Task: estimate the DFT (r2SCAN) result for rhombohedral Sr-Ag-Al compound Sr<sub>3</sub>Ag<sub>7</sub>Al<sub>2</sub> (space group R-3m).
Answer: mean Bader charge (Sr) 1.32 e, mean Bader charge (Ag) -0.82 e and mean Bader charge (Al) 0.90 e

Q: What does r2SCAN+rVV10 give for rhombohedral CeNaSeS (space group R3m)?
A: The mean Bader charge (Na) is 0.86 e, the mean Bader charge (Ce) is 1.84 e, the mean Bader charge (Se) is -1.32 e and the mean Bader charge (S) is -1.37 e.

Q: What does r2SCAN+rVV10 give for orthorhombic scandium gallium telluride (ScGaTe<sub>3</sub>) (space group Pnma)?
A: The mean Bader charge (Sc) is 1.69 e, the mean Bader charge (Ga) is 0.65 e and the mean Bader charge (Te) is -0.78 e.

Q: What does DFT (r2SCAN) give for tetragonal Ti-Pt-Ag compound Ti<sub>2</sub>Pt<sub>2</sub>Ag (space group P4/mbm)?
A: The mean Bader charge (Ti) is 1.53 e, the mean Bader charge (Pt) is -1.45 e and the mean Bader charge (Ag) is -0.16 e.

Q: What does r2SCAN+rVV10 give for triclinic C<sub>15</sub>H<sub>13</sub>NO<sub>5</sub> (space group P1)?
A: The mean Bader charge (C) is 0.18 e, the mean Bader charge (H) is 0.12 e, the mean Bader charge (O) is -0.91 e and the mean Bader charge (N) is 0.37 e.

Task: estimate the DFT (r2SCAN) result for Ca2Au3Al4Ge2 (space group Cmmm).
Answer: mean Bader charge (Ca) 1.43 e, mean Bader charge (Au) -2.94 e, mean Bader charge (Al) 1.80 e and mean Bader charge (Ge) -0.62 e

Task: estimate the DFT (r2SCAN) result for cubic lutetium tin carbide (Lu<sub>3</sub>SnC) (space group Pm-3m).
Answer: mean Bader charge (Lu) 1.50 e, mean Bader charge (Sn) -2.16 e and mean Bader charge (C) -2.35 e

Task: estimate the r2SCAN+rVV10 result for cubic lanthanum iridium bromide (La<sub>3</sub>IrBr<sub>3</sub>) (space group I4<sub>1</sub>32).
Answer: mean Bader charge (La) 1.53 e, mean Bader charge (Ir) -2.27 e and mean Bader charge (Br) -0.78 e

Task: estimate the DFT (r2SCAN) result for La3Pd2Pt7 (space group R-3m).
Answer: mean Bader charge (La) 1.63 e, mean Bader charge (Pd) -0.24 e and mean Bader charge (Pt) -0.63 e

Task: estimate the DFT (r2SCAN) result for SrPt2Zn2 (space group P4/nmm).
Answer: mean Bader charge (Sr) 1.44 e, mean Bader charge (Pt) -1.08 e and mean Bader charge (Zn) 0.36 e

Q: What does DFT (r2SCAN) give for monoclinic Cu-Zn-Al compound Cu<sub>8</sub>Zn<sub>2</sub>Al (space group C2/m)?
A: The mean Bader charge (Cu) is -0.25 e, the mean Bader charge (Zn) is 0.20 e and the mean Bader charge (Al) is 1.64 e.

Task: estimate the r2SCAN+U result for rhombohedral mercury indium neptunium bromide (HgIn<sub>2</sub>NpBr<sub>6</sub>) (space group R3).
Answer: mean Bader charge (Hg) 0.01 e, mean Bader charge (In) 0.77 e, mean Bader charge (Np) 2.16 e and mean Bader charge (Br) -0.62 e